Computed values

Task: estimate the r2SCAN meta-GGA result for Cd1 Cu1 Nb8 in #99.
Answer: formation energy per atom 0.05 eV atom⁻¹

Task: estimate the r2SCAN+U result for Ga1 Mo2 O6 in #7.
Answer: formation energy per atom -2.04 eV atom⁻¹

Q: What does r2SCAN meta-GGA give for N3 Sr2 Y2 in #166?
A: The formation energy per atom is -1.35 eV atom⁻¹.

Q: What does r2SCAN meta-GGA give for Ba3LaV4O12 in Im-3m?
A: The formation energy per atom is -3.06 eV atom⁻¹.